Simulation summary

* Th2Pd2Sb in P4/mbm: r2SCAN formation energy -0.96 eV/atom
* YTa2N4 in Cmcm, (001) slab, slab: large: r2SCAN r²SCAN ΔE_ads(H) -0.954 eV
* Ga5As3Te3 in Pmm2: HSE06 with spin-orbit coupling where it matters, averaged at 300 K, over all directions direction-averaged hole mass from HSE06 0.44 m_0
* NdAg3Te3 in R-3: r2SCAN+rVV10 bulk modulus K 42 GPa